DFT results

* CdAl2GeO6 (P-3m1): MACE-MPA-0+D3(BJ) (machine-learned potential) bulk modulus 127 GPa
* Cd3S2Se (R3m, No. 160): DFT (r2SCAN) bulk modulus 57 GPa
* Ti5CoZn4 (P4/mmm, No. 123): PET-OMat-S (machine-learned potential) bulk modulus 118 GPa
* Hf2ZrTaO8 (Pmm2, No. 25): MACE-MPA-0 (machine-learned potential) bulk modulus 120 GPa
* ordered La2Fe2Al0.5Ga0.5 (C2, No. 5): PET-OMat-S (machine-learned potential) bulk modulus 45 GPa
* Sr2MnTaO6 (Fm-3m, No. 225): DFT (PBEsol) (remark: doubtful: the cell is unstable against strain in DFT) bulk modulus 193 GPa
* ordered Hf3Sn0.5Si0.5 (Pm-3, No. 200): DFT (PBEsol) bulk modulus 122 GPa
* Hf3NbC2Si2 (P3m1): PET-OMat-S (machine-learned potential) bulk modulus 170 GPa
* TiCo2Ni (I-4m2): SevenNet-l3i5 (machine-learned potential) bulk modulus 179 GPa
* MgSc2Co (P4/mmm, No. 123): PET-OMat-S (machine-learned potential) bulk modulus 62 GPa
* Ir7Sb (Fm-3m, No. 225): GFN1-xTB (tight binding) bulk modulus 217 GPa
* Ba2SrSb2 (P-3m1): DFT (r2SCAN) bulk modulus 28 GPa